formula & space group & system & method & remark & work function Φ [eV] \\
\hline
rhombohedral Ba2IrNiZn6 (11-20) surface & R-3m & 6.6-Å-thick slab & HSE06 & - & 3.3 \\
Ti2Ni3Si4 & P-3m1 & (11-20) surface, 7.6 Å film & MVS & - & 4.5 \\
tetragonal Ta2Pt (110) surface & I4/mmm & 9.9-Å-thick slab & TM & - & 4.4 \\
PdBiAs & P213 & (001) surface, 12.7 Å film & PBEsol & - & 4.4 \\
trigonal Co2NiGa3 (10-10) surface & P-3m1 & 7.0-Å-thick slab & HSE06 & doubtful & 4.4 \\
rhombohedral Ir2Cu3 (10-11) surface & R-3m & 9.2-Å-thick slab & HSE06 & - & 4.8 \\
orthorhombic La2CoPtGe4 (110) surface & Amm2 & 6.1-Å-thick slab & HSE06 & - & 3.9 \\
monoclinic MoAs2 (110) surface & C2/m & 9.1-Å-thick slab & TASK & - & 4.5 \\
trigonal Sn2Se3 & P-3m1 & sheet, layer number N = 1 & MS0 & - & 5.0 \\
hexagonal La6In2Sb (10-10) surface & P-62m & 15.1-Å-thick slab & r2SCAN & - & 2.9 \\
VGe2 & I4/mmm & (100) surface, 4.9 Å film & HSEsol & - & 4.7 \\
tetragonal Hf5Pd3 (110) surface & P4/mmm & 9.1-Å-thick slab & HSE06 & - & 3.8 \\
hexagonal Ti4InSnC2 (11-20) surface & P-6m2 & 7.8-Å-thick slab & HSE06 & - & 3.5 \\
Ga2S2Te & - & Bi substituting for Te in a sheet, 1 in 12 & SOGGA & - & 5.2 \\
tetragonal Ti4Nb3 (110) surface & I4/mmm & 9.2-Å-thick slab & HSE06 & - & 4.7 \\
Y4Ir2Pd & R-3m & (10-11) surface, 8.2 Å film & HSE06 & - & 2.7 \\